Calculated properties

ωB97M-V//ωB97X-D3(BJ) run on gas-phase dissociative ionization e⁻ + BMe2(NHtBu) → BMe(NHtBu)⁺ + CH3 + 2 e⁻ (remark: not checked against measurements) finished: thermochemical onset at 0 K = 9.78 eV
B2GP-PLYP-D3(BJ)//ωB97X-D3(BJ) run on gas-phase ion-pair formation e⁻ + BMe2(OCH2CF3) → BMe(OCH2CF3)⁺ + CH3⁻ + e⁻ (remark: not checked against measurements) finished: thermochemical onset at 0 K = 10.45 eV
B2GP-PLYP-D3(BJ)//ωB97X-D3(BJ) run on gas-phase ion-pair formation e⁻ + AlMe3(AsH3) → AlMe3⁻ + AsH3⁺ + e⁻ (remark: not checked against measurements) finished: thermochemical onset at 0 K = 10.14 eV
PBE0-D3(BJ)//ωB97X-D3(BJ) run on gas-phase electron–ZrH3Cl collision process yielding the ZrH3⁺ fragment ion, a neutral Cl atom and 2 free electrons (remark: not checked against measurements) finished: thermochemical onset at 0 K = 12.69 eV
r²SCAN-D4//ωB97X-D3(BJ) run on dissociative electron attachment to gas-phase Ir(CO)(PF3) forming PF3⁻ and Ir(CO) (remark: not checked against measurements) finished: thermochemical onset at 0 K = 2.12 eV
r²SCAN-D4//ωB97X-D3(BJ) run on gas-phase dissociative ionization e⁻ + SiF4(py) → SiF3(py) + F⁺ + 2 e⁻, py: pyridine (remark: not checked against measurements) finished: thermochemical onset at 0 K = 23.11 eV
ωB97M-V//ωB97X-D3(BJ) run on dissociative electron attachment to gas-phase MoOClI yielding MoClI⁻ + O (remark: not checked against measurements) finished: thermochemical onset at 0 K = 3.84 eV
r²SCAN-D4//ωB97X-D3(BJ) run on gas-phase dissociative ionization e⁻ + MoO(OMe) → Mo(OMe)⁺ + O + 2 e⁻ (remark: not checked against measurements) finished: thermochemical onset at 0 K = 13.96 eV
PBE0-D3(BJ)//ωB97X-D3(BJ) run on electron-induced dipolar dissociation of gaseous SiCl2(CO) into Cl⁻ and SiCl(CO)⁺ (remark: not checked against measurements) finished: thermochemical onset at 0 K = 7.83 eV
PBE0-D3(BJ)//ωB97X-D3(BJ) run on dissociative electron attachment to gas-phase OsO3F yielding OsO3⁻ + F (remark: not checked against measurements) finished: thermochemical onset at 0 K = 0.30 eV
r²SCAN-D4//ωB97X-D3(BJ) run on gas-phase dissociative electron attachment e⁻ + PdH(acac) → PdH⁻ + acac, acac: acetylacetonato (remark: not checked against measurements) finished: thermochemical onset at 0 K = 1.49 eV
r²SCAN-D4//ωB97X-D3(BJ) run on gas-phase ion-pair formation e⁻ + SiCl2(NMe3) → SiCl(NMe3)⁺ + Cl⁻ + e⁻ (remark: not checked against measurements) finished: thermochemical onset at 0 K = 6.79 eV
ωB97M-V//ωB97X-D3(BJ) run on gas-phase electron–WSCl4 collision process yielding the WCl4⁺ fragment ion, a neutral S atom and 2 free electrons (remark: not checked against measurements) finished: thermochemical onset at 0 K = 11.97 eV
B2GP-PLYP-D3(BJ)//ωB97X-D3(BJ) run on the gas-phase dissociative electron attachment e⁻ + SiBr3I → SiBr2I⁻ + Br (remark: not checked against measurements) finished: thermochemical onset at 0 K = 0.56 eV
ωB97M-V//ωB97X-D3(BJ) run on gas-phase dissociative electron attachment e⁻ + TeCl(OMe) → TeCl + OCH3⁻ (remark: not checked against measurements) finished: thermochemical onset at 0 K = 0.67 eV
PBE0-D3(BJ)//ωB97X-D3(BJ) run on gas-phase ion-pair formation e⁻ + PhOMe → OPh⁻ + CH3⁺ + e⁻, parent molecule: anisole (remark: not checked against measurements) finished: thermochemical onset at 0 K = 10.47 eV
ωB97M-V//ωB97X-D3(BJ) run on gas-phase dissociative electron attachment e⁻ + MgCl(OiPr) → MgCl + OiPr⁻ (remark: not checked against measurements) finished: thermochemical onset at 0 K = 2.39 eV
B2GP-PLYP-D3(BJ)//ωB97X-D3(BJ) run on dissociative electron attachment to gas-phase CoOBr2 yielding CoBr2⁻ + O (remark: not checked against measurements) finished: thermochemical onset at 0 K = -1.76 eV
B2GP-PLYP-D3(BJ)//ωB97X-D3(BJ) run on gas-phase dissociative electron attachment e⁻ + AlMe2(SH) → AlMe(SH) + CH3⁻ (remark: not checked against measurements) finished: thermochemical onset at 0 K = 3.48 eV
B2GP-PLYP-D3(BJ)//ωB97X-D3(BJ) run on the gas-phase dissociative electron attachment e⁻ + GaH3(PH3) → GaH3⁻ + PH3 (remark: not checked against measurements) finished: thermochemical onset at 0 K = 0.30 eV
r²SCAN-D4//ωB97X-D3(BJ) run on gas-phase dissociative electron attachment e⁻ + Hf(NMe2)3(NEtMe) → Hf(NMe2)2(NEtMe)⁻ + NMe2 (remark: not checked against measurements) finished: thermochemical onset at 0 K = 3.79 eV
r²SCAN-D4//ωB97X-D3(BJ) run on the gas-phase ion-pair formation e⁻ + SiF2ClI → SiFClI⁺ + F⁻ + e⁻ (remark: not checked against measurements) finished: thermochemical onset at 0 K = 11.08 eV
PBE0-D3(BJ)//ωB97X-D3(BJ) run on electron-induced loss of a singly charged hydrogen cation from gas-phase HCHO leaving neutral HCO and 2 free electrons (remark: not checked against measurements) finished: thermochemical onset at 0 K = 17.25 eV
r²SCAN-D4//ωB97X-D3(BJ) run on gas-phase electron–IrOBr collision process yielding the IrO⁺ fragment ion, a neutral Br atom and 2 free electrons (remark: not checked against measurements) finished: thermochemical onset at 0 K = 12.91 eV
r²SCAN-D4//ωB97X-D3(BJ) run on gas-phase dissociative ionization e⁻ + GaH3(OMe2) → GaH2(OMe2) + H⁺ + 2 e⁻ (remark: not checked against measurements) finished: thermochemical onset at 0 K = 17.02 eV
CCSD(T)//ωB97X-D3(BJ) run on the gas-phase dissociative electron attachment e⁻ + EtSH → CH3CHSH⁻ + H, parent molecule: ethanethiol (remark: not checked against measurements) finished: thermochemical onset at 0 K = 3.45 eV
ωB97M-V//ωB97X-D3(BJ) run on gas-phase electron–SeOF collision process yielding the SeO⁺ fragment ion, a neutral F atom and 2 free electrons (remark: not checked against measurements) finished: thermochemical onset at 0 K = 13.41 eV
r²SCAN-D4//ωB97X-D3(BJ) run on gas-phase dissociative ionization e⁻ + ZnMe(SiH3) → Zn(SiH3)⁺ + CH3 + 2 e⁻ (remark: not checked against measurements) finished: thermochemical onset at 0 K = 9.86 eV
B2GP-PLYP-D3(BJ)//ωB97X-D3(BJ) run on dissociative electron capture by gaseous Si3Cl8 to give SiCl3SiClSiCl3 + Cl⁻, parent molecule: octachlorotrisilane (remark: not checked against measurements) finished: thermochemical onset at 0 K = 0.91 eV
r²SCAN-D4//ωB97X-D3(BJ) run on the gas-phase dissociative ionization e⁻ + GeCl2(NHMe2) → GeCl(NHMe2)⁺ + Cl + 2 e⁻ (remark: not checked against measurements) finished: thermochemical onset at 0 K = 10.32 eV
PBE0-D3(BJ)//ωB97X-D3(BJ) run on the gas-phase dissociative ionization e⁻ + InMe2(PH3) → InMe2 + PH3⁺ + 2 e⁻ (remark: not checked against measurements) finished: thermochemical onset at 0 K = 9.99 eV
CCSD(T)//ωB97X-D3(BJ) run on the gas-phase ion-pair formation e⁻ + RhCl4 → RhCl3⁺ + Cl⁻ + e⁻ (remark: not checked against measurements; a ground state's spin is unsure) finished: thermochemical onset at 0 K = 8.39 eV